DFT results

We ran r²SCAN with half a core hole on an O atom (of a hydroxyl; neighbours Ga at 1.85 Å (which has 4 O), Zn at 2.18 Å (5 O); H at 0.972 Å; 0.97 Å from the defect) at interstitial H (charge +1; as a hydroxyl; nearest metals Ga at 2.4 Å, Zn at 2.5 Å, Ga at 3.1 Å, In at 3.2 Å and Zn at 3.7 Å) in amorphous indium gallium zinc oxide with an atomic ratio of In:Ga:Zn = 3:2:1 (1 eV broadening, energy scale calibrated to ZnO's measured peak) (remark: such values missed their lab check; a learned potential made the glass) and found that its O K-edge absorption onset at a cross section of 0.25 Mb is 534.17 eV, its O K-edge absorption centroid position in the 528–548 eV window is 539.80 eV and its E_peak of the O K-edge absorption (single peak) is 537.9 eV.
When an O atom (neighbours Ga at 1.88 Å (which has 4 O), Zn at 1.96 Å (4 O), Zn at 2.09 Å (4 O), Zn at 2.18 Å (4 O); 2.66 Å from the defect) at an O vacancy (charge +2; the missing O was bonded to 1 Ga and 2 Zn; nearest metals Zn at 2.3 Å, Zn at 2.6 Å, Zn at 2.7 Å, Zn at 2.7 Å and Ga at 3.1 Å) in amorphous Ga-Zn oxide (Ga:Zn = 1:5) (1 eV broadening, energy scale calibrated to ZnO's measured peak) is calculated with r²SCAN with half a core hole (remark: such values missed their lab check; a learned potential made the glass; includes a lasting rearrangement of the glass), the O K-edge absorption onset at a cross section of 0.25 Mb is 531.80 eV, the O K-edge absorption centroid position in the 528–548 eV window is 538.88 eV, the energy position of peak 1 of 5 in the O K-edge X-ray absorption near-edge structure is 533.4 eV, the photon energy of O K-edge absorption peak 2 of 5 is 535.0 eV, the energy position of peak 3 of 5 in the O K-edge absorption spectrum is 536.3 eV and the oxygen K-edge absorption peak energy (4th of 5 peaks) is 537.8 eV.
When an O atom (neighbours Zn at 1.83 Å (which has 3 O), Zn at 1.86 Å (4 O), Zn at 1.91 Å (4 O); 2.89 Å from the defect) at an O vacancy (charge +2; the missing O was bonded to 1 In, 1 Ga and 1 Zn; nearest metals Zn at 2.2 Å, Ga at 3.0 Å, Zn at 3.4 Å, In at 3.4 Å and Zn at 3.4 Å) in underdense amorphous InGaZnO4 of density 5.24 g/cm³ (1 eV broadening, energy scale calibrated to ZnO's measured peak) is calculated with r²SCAN with half a core hole (remark: such values missed their lab check; a learned potential made the glass; the structure isn't a minimum in HSE06; includes a lasting rearrangement of the glass), the O K-edge absorption onset at a cross section of 0.25 Mb is 531.66 eV, the O K-edge absorption centroid position in the 528–548 eV window is 538.96 eV, the energy position of peak 1 of 2 in the O K-edge X-ray absorption near-edge structure is 536.5 eV and the photon energy of O K-edge absorption peak 2 of 2 is 543.4 eV.
When an O atom (neighbours Ga at 1.82 Å (which has 4 O), Zn at 1.93 Å (4 O), Zn at 1.93 Å (5 O)) in amorphous In-Ga-Zn oxide (In:Ga:Zn = 1:3:6) (defect-free, quenched sample 6, 1 eV broadening, energy scale calibrated to ZnO's measured peak) is calculated with LAK with a full core hole on r²SCAN geometries (remark: such values missed their lab check; a learned potential made the glass), the O K-edge absorption onset at a cross section of 0.25 Mb is 532.09 eV, the O K-edge absorption centroid position in the 528–548 eV window is 538.79 eV, the energy position of peak 1 of 3 in the O K-edge X-ray absorption near-edge structure is 534.4 eV, the photon energy of O K-edge absorption peak 2 of 3 is 537.9 eV and the energy position of peak 3 of 3 in the O K-edge absorption spectrum is 543.8 eV.
We ran r²SCAN with a full core hole on an O atom (neighbours Ga at 1.89 Å (which has 5 O), Ga at 1.91 Å (5 O), In at 2.20 Å (6 O)) in amorphous In-Ga mixed oxide with a molar In-to-Ga ratio of 1:2 (defect-free, quenched sample 3, 1 eV broadening, energy scale calibrated to ZnO's measured peak) (remark: such values missed their lab check; a learned potential made the glass) and found that its O K-edge absorption onset at a cross section of 0.25 Mb is 532.30 eV, its O K-edge absorption centroid position in the 528–548 eV window is 538.83 eV, its energy position of peak 1 of 4 in the O K-edge X-ray absorption near-edge structure is 533.9 eV, its photon energy of O K-edge absorption peak 2 of 4 is 537.2 eV, its energy position of peak 3 of 4 in the O K-edge absorption spectrum is 539.7 eV and its oxygen K-edge absorption peak energy (4th of 4 peaks) is 546.5 eV.
We ran r²SCAN with a full core hole on an O atom (of a hydroxyl; neighbours In at 2.14 Å (which has 5 O), In at 2.22 Å (6 O), In at 2.33 Å (5 O); H at 1.001 Å; 1.0 Å from the defect) at interstitial H (charge +1; as a hydroxyl; nearest metals In at 2.5 Å, In at 2.6 Å, In at 2.7 Å, In at 2.9 Å and In at 3.0 Å) in amorphous In-Zn mixed oxide with a molar In-to-Zn ratio of 5:1 (1 eV broadening, energy scale calibrated to ZnO's measured peak) (remark: such values missed their lab check; a learned potential made the glass) and found that its O K-edge absorption onset at a cross section of 0.25 Mb is 533.45 eV, its O K-edge absorption centroid position in the 528–548 eV window is 539.34 eV, its energy position of peak 1 of 2 in the O K-edge X-ray absorption near-edge structure is 534.9 eV and its photon energy of O K-edge absorption peak 2 of 2 is 539.2 eV.
We ran LAK with a full core hole on r²SCAN geometries on an O atom (neighbours Ga at 1.89 Å (which has 4 O), Ga at 1.90 Å (4 O), Ga at 2.02 Å (4 O); 1.98 Å from the defect) at an O vacancy (charge 0; the missing O was bonded to 3 Ga; nearest metals Ga at 1.5 Å, Ga at 1.7 Å, Ga at 1.9 Å, Ga at 3.6 Å and Ga at 3.6 Å) in amorphous In-Ga mixed oxide with a molar In-to-Ga ratio of 1:5 (1 eV broadening, energy scale calibrated to ZnO's measured peak) (remark: such values missed their lab check; a learned potential made the glass) and found that its O K-edge absorption onset at a cross section of 0.25 Mb is 531.60 eV, its O K-edge absorption centroid position in the 528–548 eV window is 538.82 eV, its energy position of peak 1 of 5 in the O K-edge X-ray absorption near-edge structure is 532.9 eV, its photon energy of O K-edge absorption peak 2 of 5 is 534.5 eV, its energy position of peak 3 of 5 in the O K-edge absorption spectrum is 538.1 eV and its oxygen K-edge absorption peak energy (4th of 5 peaks) is 540.3 eV.
We ran r²SCAN with a full core hole on an O atom (neighbours Ga at 1.87 Å (which has 4 O), Ga at 1.88 Å (4 O), Zn at 1.93 Å (4 O); 2.53 Å from the defect) at an O vacancy (charge 0; the missing O was bonded to 2 Ga and 1 Zn; nearest metals Ga at 1.6 Å, Ga at 1.6 Å, Zn at 2.3 Å, Ga at 2.9 Å and Ga at 3.2 Å) in amorphous Ga-Zn mixed oxide with a molar Ga-to-Zn ratio of 5:1 (1 eV broadening, energy scale calibrated to ZnO's measured peak) (remark: such values missed their lab check; a learned potential made the glass) and found that its O K-edge absorption onset at a cross section of 0.25 Mb is 532.88 eV, its O K-edge absorption centroid position in the 528–548 eV window is 538.75 eV, its energy position of peak 1 of 3 in the O K-edge X-ray absorption near-edge structure is 534.2 eV, its photon energy of O K-edge absorption peak 2 of 3 is 537.5 eV and its energy position of peak 3 of 3 in the O K-edge absorption spectrum is 545.2 eV.
When an O atom (neighbours Ga at 1.86 Å (which has 5 O), Ga at 1.88 Å (5 O), Ga at 1.91 Å (5 O)) in amorphous indium gallium zinc oxide with an atomic ratio of In:Ga:Zn = 1:4:1 (defect-free, quenched sample 7, 1 eV broadening, energy scale calibrated to ZnO's measured peak) is calculated with LAK with a full core hole on r²SCAN geometries (remark: such values missed their lab check; a learned potential made the glass), the O K-edge absorption onset at a cross section of 0.25 Mb is 532.65 eV, the O K-edge absorption centroid position in the 528–548 eV window is 539.14 eV, the energy position of peak 1 of 2 in the O K-edge X-ray absorption near-edge structure is 535.1 eV and the photon energy of O K-edge absorption peak 2 of 2 is 539.4 eV.
We ran r²SCAN with half a core hole on an O atom (neighbours Zn at 1.91 Å (which has 4 O), Zn at 2.01 Å (4 O), In at 2.30 Å (6 O)) in amorphous In-Zn mixed oxide with a molar In-to-Zn ratio of 2:1 (defect-free, quenched sample 5, 1 eV broadening, energy scale calibrated to ZnO's measured peak) (remark: such values missed their lab check; a learned potential made the glass) and found that its O K-edge absorption onset at a cross section of 0.25 Mb is 530.99 eV, its O K-edge absorption centroid position in the 528–548 eV window is 537.98 eV, its energy position of peak 1 of 3 in the O K-edge X-ray absorption near-edge structure is 533.9 eV, its photon energy of O K-edge absorption peak 2 of 3 is 536.3 eV and its energy position of peak 3 of 3 in the O K-edge absorption spectrum is 543.4 eV.
We ran r²SCAN with half a core hole on an O atom (neighbours Ga at 1.82 Å (which has 4 O), Zn at 1.97 Å (4 O), In at 2.11 Å (5 O)) in amorphous indium gallium zinc oxide with an atomic ratio of In:Ga:Zn = 3:1:1 (defect-free, quenched sample 7, 1 eV broadening, energy scale calibrated to ZnO's measured peak) (remark: such values missed their lab check; a learned potential made the glass) and found that its O K-edge absorption onset at a cross section of 0.25 Mb is 531.93 eV, its O K-edge absorption centroid position in the 528–548 eV window is 538.71 eV, its energy position of peak 1 of 2 in the O K-edge X-ray absorption near-edge structure is 536.1 eV and its photon energy of O K-edge absorption peak 2 of 2 is 540.7 eV.
When an O atom (neighbours Ga at 1.81 Å (which has 4 O), Ga at 1.83 Å (4 O)) in Ga2O3 with an amorphous structure (defect-free, quenched sample 5, 1 eV broadening, energy scale calibrated to ZnO's measured peak) is calculated with LAK with a full core hole on r²SCAN geometries (remark: such values missed their lab check; a learned potential made the glass), the O K-edge absorption onset at a cross section of 0.25 Mb is 532.46 eV, the O K-edge absorption centroid position in the 528–548 eV window is 538.44 eV, the energy position of peak 1 of 3 in the O K-edge X-ray absorption near-edge structure is 534.4 eV, the photon energy of O K-edge absorption peak 2 of 3 is 540.0 eV and the energy position of peak 3 of 3 in the O K-edge absorption spectrum is 546.4 eV.